First-principles data

Q: What does PBE give for Ga<sub>5</sub>AlP<sub>6</sub> (P3m1) (+0.5% biaxial strain in the (0001) plane) (remark: without LO-TO splitting)?
A: The highest optical phonon frequency at Γ is 438 1/cm.

Task: estimate the CHGNet 0.3.0 (machine-learned potential) result for Sc3InN4 (R-3m) (+1.5% uniaxial strain along [1-100]).
Answer: volume per atom 11.9 Å^3/atom

Task: estimate the PBEsol result for Na<sub>5</sub>NiSC<sub>2</sub> (P4/mmm).
Answer: density 1.978 g/cm³, mean nearest-neighbour distance 2.272 angstrom, cell parameter a 4.866 angstrom, unit cell dimension c 8.146 angstrom and average first-shell bond length around the C site 1.678 angstrom

Task: estimate the PBEsol result for TiTaC<sub>2</sub> (R-3m) (+1% biaxial strain in the (0001) plane).
Answer: strain along the (0001) plane normal -0.634 %